First-principles data

r2SCAN (our DFT code, on a learned potential's structure, lead ang: 28, mesh ang: 28, transmission mesh ang: 180) gives a (10-11)-plane grain boundary in elemental Ru a GB resistance-area product (RA) of 0.269 fΩ m².

r2SCAN gives sample 1 of the contact of amorphous Ti0.50Si0.50 on silicon with Si replaced by P at plane 2, site 1 (4 Si neighbours) a volume expansion caused by the dopant of -0.214 Å^3, a residual energy following removal of the dopant impurity of 0.00059 eV and a magnitude of the residual volume change ΔV_res after dopant removal of 0.022 Å^3.

r2SCAN gives sample 5 of the contact of amorphous Ti0.50Si0.50 on silicon with Si replaced by B at plane 4, site 1 (4 Si neighbours) a volume expansion caused by the dopant of -11.1 Å^3, a residual energy following removal of the dopant impurity of 0.00029 eV and a magnitude of the residual volume change ΔV_res after dopant removal of 0.082 Å^3.

r2SCAN predicts that Ru GB (10-11) with interstitial impurities (S at site 1, O at site 3) has a GB expansion eGB of 1.64 Å and a GB resistance-area product (RA) of 1.557 fΩ m².

the mean of r2SCAN and BEEF-vdW gives O2 on -2%-strained Rh(111) at an oxygen coverage of 1/4 ML an O2 dissociation energy barrier ΔE‡ of 0.00 eV, an O2 adsorption energy (dissociative) of -2.48 eV and a Φ before O2 adsorption of 5.95 eV.

BEEF-vdW (Quantum ESPRESSO, free layers: 3, k points: 12, layers: 6) gives atomic oxygen on the V monolayer supported on Mo(110) an O chemisorption energy at 1/4 ML of -5.12 eV.

ωB97M-V (Psi4) gives the oxidative addition of the H3C–SnH3 bond to GeH2 an insertion barrier ΔE‡ of 40.33 kJ mol⁻¹.

BEEF-vdW (VASP, free layers: 3, k points: 12, layers: 6) gives atomic oxygen on a +1.5% strained Ni(111) surface an O chemisorption energy at 1/4 ML of -2.24 eV and a ΔΦ at 1/4 ML of 0.90 eV.

PET-MAD (a learned potential) gives B hopping along Si¹⁺-O-Si²⁺ at a thick rough Si(001)/SiO2 interface, model C (across 20: Si-O-Si 143°) a hop reaction energy (EFS − EIS) of 0.440 eV.

r2SCAN (VASP, on a learned potential's structure, coarse mesh) predicts that a Σ5(210) grain boundary in Ir with S for its roomy atom has a grain boundary segregation energy per defect of -2.33 eV.

r2SCAN gives a Σ3(111) grain boundary in Mo with O in hole 1, in a 2-fold cell a grain boundary segregation energy per defect of -2.65 eV, a grain boundary energy of 0.83 J/m^2, a GB expansion eGB of 0.395 Å and a GB resistance-area product (RA) of 0.77 fΩ m².

r2SCAN predicts that P for Ge in the film (site 3, with 1 Ti and 3 Ge as neighbours) at a contact of amorphous Ti0.50(Si,Ge)0.50 on Si0.5Ge0.5, sample 11 has a volume expansion caused by the dopant of 0.515 Å^3, a residual energy following removal of the dopant impurity of 0.12 eV and a magnitude of the residual volume change ΔV_res after dopant removal of 2.5 Å^3.

HSE06 gives O hopping along Si⁰-Si²⁺-O at a Si(001)/SiO2 interface, model B (entry 28: Si-Si 2.36 Å, Si-O-Si 143°) with charge +1 a hopping barrier of 6.07 eV.

r2SCAN (VASP, on a learned potential's structure, cutoff ev: 450, mesh ang: 32) predicts that the Cu Σ9(114) GB with S segregated to the spacious substitutional site has a grain boundary segregation energy per defect of -0.19 eV and a grain boundary energy of 0.6 J/m^2.

r2SCAN (VASP, relaxed) predicts that the sulfur impurity in an open-volume site of an amorphous Ti0.50(Si,Ge)0.50 contact film on Si0.5Ge0.5 (site 1, coordination shell 1 Ti + 3 Ge + 3 Si, wide-cell sample 3) has a segregation energy relative to the bulk of -2.20 eV, an electron Schottky barrier shift ΔφBn of -0.034 eV and a volume expansion caused by the dopant of 10.4 Å^3.

r2SCAN predicts that the selenium dopant occupying the silicon position next to 3 Ge and 1 Si (site 1) within amorphous Ti0.50(Si,Ge)0.50 in contact with Si0.5Ge0.5 (wide sample 1) has a volume expansion caused by the dopant of 3.43 Å^3, a residual energy following removal of the dopant impurity of 0.00074 eV and a magnitude of the residual volume change ΔV_res after dopant removal of 0.31 Å^3.

the mean of r2SCAN and BEEF-vdW predicts that oxygen on a monolayer of Pt on Pd(111) at +3.2% strain has an O chemisorption energy at 1/4 ML of -1.43 eV and a ΔE_swap of the top two layers with O adsorbed of -0.086 eV/atom.

r2SCAN (VASP, relaxed, k points: 3) gives C for Ge in plane 2 (site 5, with 3 Ge and 1 Si as neighbours) at a contact of amorphous Ti0.50(Si,Ge)0.50 on Si0.5Ge0.5, wide sample 9 a segregation energy relative to the bulk of 0.32 eV, an electron Schottky barrier shift ΔφBn of 0.011 eV and a volume expansion caused by the dopant of -15.2 Å^3.

a tunnelling model on HSE06 with spin–orbit coupling predicts that the a-Ti0.50(Si,Ge)0.50/Si0.5Ge0.5 junction with Si replaced by As at site 3 of the amorphous layer (neighbors: 7 Ti + 2 Si, sample 2) has a log₁₀ of contact resistivity ρc in Ω-cm² of -8.96.

HSE06 (VASP, on relaxed structures, arrangements: 3, test path: True) gives C hopping along O-Si⁴⁺-O in amorphous SiO2, model B (around 100: Si-O-Si 140° and 138°) at +0.2% strain a hopping barrier of 3.07 eV.

PET-MAD (a learned potential) gives a Σ5(310) rhodium grain boundary with boron segregated to interstitial site 1 in a 4-fold supercell a grain boundary segregation energy per defect of -0.97 eV and a GB expansion eGB of 0.375 Å.

r2SCAN gives interstitial B in the amorphous film of an a-Ti0.33(Si,Ge)0.67/Si0.5Ge0.5 contact (site 2, coordinated by 1 Ti, sample 4) a volume expansion caused by the dopant of 1.29 Å^3, a residual energy following removal of the dopant impurity of 0.0018 eV and a magnitude of the residual volume change ΔV_res after dopant removal of 0.083 Å^3.

PET-MAD (a learned potential, relaxed ang: 6.5) predicts that a Σ13(134) grain boundary in Mo with O at interstitial site 3, C at the roomy substitutional site and a vacancy at the tight site has a grain boundary segregation energy per defect of -1.04 eV, a grain boundary energy of 1.43 J/m^2 and a GB expansion eGB of 1.42 Å.

r2SCAN predicts that a Σ11(113) grain boundary in Mo with O in hole 1 and S in hole 3 and its roomy atom taken out has a grain boundary segregation energy per defect of -2.04 eV and a GB expansion eGB of 1.70 Å.